Computed values

DFT (r2SCAN) run on calcium iridium zinc boride (CaIr2Zn2B) (P4/mmm, no. 123) finished: ⟨q_Bader⟩(Ca) = 1.44 e, ⟨q_Bader⟩(Ir) = -0.73 e, ⟨q_Bader⟩(Zn) = 0.05 e, ⟨q_Bader⟩(B) = -0.08 e
r²SCAN+rVV10 run on C21H16FN (P-1, no. 2) finished: ⟨q_Bader⟩(C) = 0.05 e, ⟨q_Bader⟩(H) = 0.05 e, ⟨q_Bader⟩(N) = -1.33 e, ⟨q_Bader⟩(F) = -0.70 e
DFT (r2SCAN) run on YScCu intermetallic (Pnma, no. 62) finished: ⟨q_Bader⟩(Y) = 1.37 e, ⟨q_Bader⟩(Sc) = 1.23 e, ⟨q_Bader⟩(Cu) = -2.60 e
DFT (r2SCAN) run on yttrium manganese ruthenium silicide (Y2MnRuSi2) (P-4m2, no. 115) finished: ⟨q_Bader⟩(Y) = 1.52 e, ⟨q_Bader⟩(Mn) = 0.41 e, ⟨q_Bader⟩(Ru) = -1.04 e, ⟨q_Bader⟩(Si) = -1.21 e
DFT (r2SCAN) run on LaCo2Zn9 intermetallic (I4_1/amd, no. 141) finished: ⟨q_Bader⟩(La) = 1.48 e, ⟨q_Bader⟩(Co) = -0.28 e, ⟨q_Bader⟩(Zn) = -0.10 e
DFT (r2SCAN) run on NbNi5 intermetallic (F-43m, no. 216) finished: ⟨q_Bader⟩(Nb) = 1.39 e, ⟨q_Bader⟩(Ni) = -0.28 e
r²SCAN+rVV10 run on CrS6F2 (C2/m, no. 12) finished: ⟨q_Bader⟩(Cr) = 1.56 e, ⟨q_Bader⟩(S) = 0.00 e, ⟨q_Bader⟩(F) = -0.78 e
DFT (r2SCAN) run on Y6GeSe3S2 (C2/m, no. 12) finished: ⟨q_Bader⟩(Y) = 1.73 e, ⟨q_Bader⟩(Ge) = -2.26 e, ⟨q_Bader⟩(Se) = -1.56 e, ⟨q_Bader⟩(S) = -1.72 e
DFT (r2SCAN) run on Ti5Pt intermetallic (Cmmm, no. 65) finished: ⟨q_Bader⟩(Ti) = 0.49 e, ⟨q_Bader⟩(Pt) = -2.44 e
DFT (r2SCAN) run on ZrTiO4 (I41/a) finished: ⟨q_Bader⟩(Zr) = 2.73 e, ⟨q_Bader⟩(Ti) = 2.31 e, ⟨q_Bader⟩(O) = -1.26 e
r²SCAN+U run on calcium copper nickel oxide (CaCu3Ni4O12) (Im-3, no. 204) finished: ⟨q_Bader⟩(Ca) = 1.62 e, ⟨q_Bader⟩(Cu) = 1.32 e, ⟨q_Bader⟩(Ni) = 1.51 e, ⟨q_Bader⟩(O) = -0.97 e
r²SCAN+rVV10 run on silver magnesium gallium selenide (AgMg2GaSe4) (I-42m, no. 121) finished: ⟨q_Bader⟩(Ag) = 0.32 e, ⟨q_Bader⟩(Mg) = 1.65 e, ⟨q_Bader⟩(Ga) = 1.12 e, ⟨q_Bader⟩(Se) = -1.18 e
DFT (r2SCAN) run on Ca2Ni3 intermetallic (Cmce, no. 64) finished: ⟨q_Bader⟩(Ca) = 1.28 e, ⟨q_Bader⟩(Ni) = -0.85 e
r²SCAN+rVV10 run on (H3O)VF6 (P-1) finished: ⟨q_Bader⟩(V) = 2.64 e, ⟨q_Bader⟩(O) = -1.22 e, ⟨q_Bader⟩(H) = 0.70 e, ⟨q_Bader⟩(F) = -0.58 e
DFT (r2SCAN) run on Ca2Ni21B6 (Fm-3m) finished: ⟨q_Bader⟩(Ca) = 1.22 e, ⟨q_Bader⟩(Ni) = -0.02 e, ⟨q_Bader⟩(B) = -0.32 e
DFT (r2SCAN) run on NiRh3Ga4 (Fmmm) finished: ⟨q_Bader⟩(Ni) = -0.19 e, ⟨q_Bader⟩(Rh) = -0.72 e, ⟨q_Bader⟩(Ga) = 0.59 e